ordered AlAs0.25Sb0.75 (space group P-4m2, No. 115); DFT (PBEsol); elastic constant C13 43.44 GPa; elastic constant C33 84.38 GPa; elastic constant C44 38.82 GPa; Poisson's ratio (Hill average) 0.274; Vickers hardness (empirical estimate) 4.627 GPa; longitudinal speed of sound in a polycrystal 4.889 km/s
TiCo2Pt (space group P4/mmm), -2.25% biaxial strain in the (001) plane; hybrid DFT (HSE06) (remark: doubtful); net moment 0.47 μB/atom
Ti3Pt3Pb2Si (titanium platinum lead silicide) (space group P3m1, No. 156); DFT (PBEsol) (remark: without LO-TO splitting); top optical phonon 324 cm-1
Sr2Mn2OS2F2 (space group I4/mmm, No. 139); SevenNet-l3i5 (machine-learned potential); shear modulus (Hill average) 25.57 GPa; Young's modulus (Hill average) 66.24 GPa; Poisson's ratio (Hill average) 0.295; longitudinal speed of sound in a polycrystal 4.585 km/s; transverse speed of sound in a polycrystal 2.470 km/s; elastic Debye temperature 314.7 K
PbHg4S5 (lead mercury sulfide) (space group Imm2, No. 44); r²SCAN+rVV10; mean electron mass 0.60 m_e
luzonite (Cu3AsS4), [100] axis strained uniaxially by +3%; hybrid DFT (HSE06); energy relative to the unstrained cell 2.982 meV/atom; uniaxial stress, positive in tension 1.761 GPa
HgZnSSe (space group P3m1), +1% biaxial strain in the (0001) plane; DFT (PBEsol); volume 24.0 Å³/atom
Y4Te3S4 (space group C2/m, No. 12); DFT (r2SCAN); mean distance from S to its 4 nearest neighbours 2.728 Å
Co5NiAl2 intermetallic (space group I4/mmm, No. 139); optB88-vdW (remark: doubtful: it includes the strain energy of another functional's geometry); energy of formation -0.23 eV/atom
HfNi2P2 (space group I4/mmm); HSEsol; lowest optical phonon at the zone centre (negative if imaginary) 133.5 cm⁻¹
MgV2F6 (magnesium vanadium fluoride) (space group C2/m, No. 12); DFT (LDA) (remark: not the ground state; doubtful: it includes the strain energy of another functional's geometry); energy of formation -2.80 eV/atom
WMo2 intermetallic (space group Cmme, No. 67), keeping the NbMo2 lattice; hybrid DFT (HSE06); computed band gap 0.00 eV
HfVTi2N4 (space group Cmmm); PET-OMAD-S (machine-learned potential); shear modulus (Hill average) 155.6 GPa; Young's modulus (Hill average) 389.2 GPa; Poisson's ratio (Hill average) 0.251; longitudinal speed of sound in a polycrystal 7.539 km/s; transverse speed of sound in a polycrystal 4.347 km/s; elastic Debye temperature 675.9 K
SnSi7 (space group Amm2), on the lattice of GeSi7; hybrid DFT (HSE06); computed smallest direct gap 0.705 eV
LaSc2RhZn2 (space group I4mm); DFT (PBEsol); energy of formation -0.46 eV/atom
Si3GeO8 (space group P1); DFT (r2SCAN); highest zone-centre vibration of the computed cell 1175 cm⁻¹; energy of mixing from GeO2 and SiO2 in the Ama2 structure 6.366 meV/atom